Simulation summary

Crystal	Case	Method	Remark	Result
Zr-decorated bcc Mo Σ3(110) twist GB	Mo substitutional site, 1.2 Å off the boundary plane, 1 solute/0.84 nm²	DFT-r2SCAN	this method missed its lab check	solute binding energy relative to a substitutional site in bulk Mo, negative if bound 0.07 eV
arsenic at the coincidence-lattice interface between the (001) faces of Mo and TiN	one impurity atom per 0.79 nm², near-coincidence match of 8:9 surface cells, in-plane rotation 45°, misfit accommodated by straining TiN -0.7% and -0.7%	DFT-PBEsol	not checked against measurements; an idealized interface, with no sites tried inside the TiN	energy change on moving the solute from a substitutional site in bulk Mo to the most stable segregation site -2.05 eV
V segregant at the O-terminated Mo(110)/SiO2(0001) coincidence interface (SiO2 as α-quartz)	most open Mo site, solute density 1/1.19 nm⁻², coincidence cell 17:6, twist 4.7°, ε(SiO2) = -0.9%, -4.3%	DFT-r2SCAN	not checked against measurements; an idealized interface, with no sites tried inside the SiO2; the partner has distorted	solute binding energy relative to a substitutional site in bulk Mo, negative if bound 0.21 eV
Zr segregated to the coincidence interface between Mo(110) and Si-terminated 3C-SiC(111)	most open Mo site, solute density 1/0.84 nm⁻², coincidence cell 6:5, twist 19.5°, ε(SiC) = 2.3%, 0.2%	DFT-r2SCAN	not checked against measurements; an idealized interface, with no sites tried inside the SiC	solute binding energy relative to a substitutional site in bulk Mo, negative if bound -0.95 eV
nickel at the coincidence-lattice interface of molybdenum (110) with the nitrogen-terminated (0001) face of WC-type TaN	substitution at the most compressed Mo site, coverage one solute per 1.05 nm², 15 and 14 surface cells matched, relative rotation 0.4°, TaN strained 1.4% and -0.7%	DFT-r2SCAN	not checked against measurements; an idealized interface, with no sites tried inside the TaN	solute binding energy relative to a substitutional site in bulk Mo, negative if bound 0.41 eV
Ti at the coincidence interface of Mo(110) with Ti(0001)	substituting on the most open Mo site, one solute atom per 1.05 nm², matched at 15:14 surface cells, rotated by 0.4°, Ti strained by 1.4% and -0.6%	DFT-r2SCAN	not checked against measurements; an idealized interface, with no sites tried inside the Ti; the partner has distorted; a lower, rearranged form isn't counted	solute binding energy relative to a substitutional site in bulk Mo, negative if bound 0.43 eV